Simulation summary

1. CaGaGe in P6_3/mmc: r2SCAN, for the best-conducting or the mean polarisation (remark: above a zero of ε1 at 0.55 eV that is too damped to count) ħω_p of the lowest plasmon (most conductive polarisation or polarisation average) 13.74 eV
2. BaMo6S8 in R-3, wavelength: 633, thickness: 10: PBEsol, from the optical spectrum free-carrier plasma energy 1.77 eV
3. RhTh2 in I4/mcm: r2SCAN+rVV10 enthalpy of formation -0.58 eV/atom
4. P3Sr in C2/m: DFT-HSE06 calculated minimum direct energy gap 0.32 eV
5. AsPrRh in I4_1md: PBEsol, quasi-harmonic to first order average linear thermal expansion coefficient from 300 to 1000 K calculated with PBEsol 9.3 ppm/°C, average linear thermal expansion coefficient at 300 K (PBEsol) 8.8 ppm/°C, Grüneisen γ (PBEsol, 300 K) 1.62, PBEsol temperature derivative of pressure at constant volume at 300 K 3.12 MPa/K
6. CrB-type PtTh: r2SCAN+rVV10 magnetic moment per atom 0.00 μ_B/atom
7. AsSeY in Pnma: DFT-r2SCAN spectrally averaged (400–700 nm) volume-normalised absorption of a small nanosphere in water 12.8 μm² per μm³
8. F3SSbSn in P1: DFT-r2SCAN calculated Kane energy at the minimum direct band gap 0.21 eV
9. GeHg3Sr in I4mm: DFT-r2SCAN atomic volume 25.6 A^3/atom
10. ScAlGe in Cmcm: phonons alone in r2SCAN, at 300 K electronic mean free path ℓ at T = 300 K calculated with r²SCAN 11.3 nm
11. Al2S4Zn in I-42m: DFT-r2SCAN r2SCAN product of volumetric thermal expansion coefficient and isothermal bulk modulus at 300 K 1.04 MPa/K, thermoelastic relaxation strength ΔTE (r²SCAN, T = 300 K) 3.64 parts per thousand
12. BiNbO4 in C2/c: a calculation of effective masses (r2SCAN on HSE06's structure, without spin-orbit coupling) minimum eigenvalue of the hole effective-mass tensor 0.546 m_e, mh* along the heaviest direction 4.467 m_e, energy separation between the highest and second-highest valence bands at the VBM k-point 0.70 eV
13. Bi2Rh in I4/mcm: DFT-PBE magnetic moment per atom 0.00 μ_B/atom
14. As3NaO12Ti2 in R-3c: DFT-r2SCAN volumetric mass density 3.52 g/cm³, E_compound − E_competing phases -12 meV per atom, atomisation energy per atom 5.05 eV/atom
15. BSe2Ta2 in R-3m: r2SCAN+D4, from the Fermi surface mean plasma frequency 3.30 eV
16. LaB2C4 in Cc: DFT-PBEsol enthalpy of formation -0.28 eV/atom